DFT results

| formula | case | method | remark | result |
|---|---|---|---|---|
| one absorbed water molecule (undissociated or split into a hydroxyl pair) in amorphous InGaZnO4 at a reduced mass density of 5.24 g/cm³ | Fermi level at the conduction band minimum, against water vapour | HISS | a learned potential made the glass; not checked against measurements, and a related check on crystals missed; without dispersion | standard deviation over sites beside voids of the formation energy (charge 0, as two hydroxyls) 0.21 eV; standard deviation over sites beside voids of the formation energy (charge 0, as a whole molecule) 0.24 eV |
| H2 as a molecular interstitial in an amorphous oxide with cation composition Ga:Zn = 1:5 | E_F at the CBM, relative to H2 gas | hybrid DFT (HSE06) | a learned potential made the glass; not checked against measurements | std. dev. of E_form among sites neighboring voids where H2 does not dissociate (charge 0) 0.10 eV |
| one added water molecule (whole or as two hydroxyls) in amorphous In-Ga oxide (In:Ga = 3:1) | Fermi level at the conduction band minimum, against water vapour | DFT (r2SCAN) | a learned potential made the glass; not checked against measurements, and a related check on crystals missed; without dispersion | standard deviation over sites beside voids of the formation energy (charge 0, as two hydroxyls) 0.39 eV; standard deviation over sites beside voids of the formation energy (charge 0, as a whole molecule) 0.27 eV |
| O2 as a molecular interstitial in an amorphous oxide with cation composition In:Zn = 1:1 | E_F at the CBM, relative to O2 gas | DD-PBE0 | a learned potential made the glass; not checked against measurements, and a related check on crystals missed; without dispersion | s.d. of the q = 0 defect formation energy (DFE) among sites next to voids 0.63 eV; s.d. of the q = -1 defect formation energy (DFE) among sites next to voids 0.29 eV; s.d. of the q = -2 defect formation energy (DFE) among sites next to voids 0.19 eV |
| interstitial H2 molecule in amorphous In-Ga-Zn oxide (In:Ga:Zn = 3:1:1) | E_F at the CBM, relative to H2 gas | DFT (r2SCAN) | a learned potential made the glass; not checked against measurements | std. dev. of E_form among sites neighboring voids where H2 does not dissociate (charge 0) 0.10 eV |
| an interstitial H2 molecule in amorphous Ga-Zn oxide (Ga:Zn = 1:1) | Fermi level at the conduction band minimum, against H2 gas | HISS | a learned potential made the glass; not checked against measurements | std. dev. of E_form among sites neighboring voids where H2 does not dissociate (charge 0) 0.10 eV |
| interstitial H2 molecule in amorphous In-Ga-Zn oxide (In:Ga:Zn = 1:1:2) | E_F at the CBM, relative to H2 gas | HISS | a learned potential made the glass; not checked against measurements | std. dev. of E_form among sites neighboring voids where H2 does not dissociate (charge 0) 0.14 eV |
| N2 as a molecular interstitial in an amorphous oxide with cation composition In:Zn = 1:3 | E_F at the CBM, relative to N2 gas | DD-PBE0 | a learned potential made the glass; not checked against measurements; without dispersion | s.d. of the q = 0 defect formation energy (DFE) among sites next to voids 0.47 eV |
| one extra H2O molecule (intact or dissociated into two OH groups) in amorphous In-Ga-Zn-O (In:Ga:Zn = 2:1:2) | Fermi level at the conduction band minimum, against water vapour | DFT (r2SCAN) | a learned potential made the glass; not checked against measurements, and a related check on crystals missed; without dispersion | standard deviation over sites beside voids of the formation energy (charge 0, as two hydroxyls) 0.36 eV; standard deviation over sites beside voids of the formation energy (charge 0, as a whole molecule) 0.26 eV |
| an interstitial H2 molecule in amorphous In-Ga-Zn oxide (In:Ga:Zn = 5:1:3) | Fermi level at the conduction band minimum, against H2 gas | hybrid DFT (HSE06) | a learned potential made the glass; not checked against measurements | std. dev. of E_form among sites neighboring voids where H2 does not dissociate (charge 0) 0.15 eV |
| H2 as a molecular interstitial in an amorphous oxide with cation composition In:Zn = 5:1 | E_F at the CBM, relative to H2 gas | DD-PBE0 | a learned potential made the glass; not checked against measurements | std. dev. of E_form among sites neighboring voids where H2 does not dissociate (charge 0) 0.13 eV |
| H2 as a molecular interstitial in an amorphous oxide with cation composition In:Zn = 1:2 | E_F at the CBM, relative to H2 gas | HISS | a learned potential made the glass; not checked against measurements | std. dev. of E_form among sites neighboring voids where H2 does not dissociate (charge 0) 0.15 eV |